| Crystal | Symmetry | Method | Remark | Density of states within about 0.4 eV of the Fermi level [states/eV per atom] |
|---|---|---|---|---|
| In6Sn | R-3 | HSE06 | doubtful | 0.467 |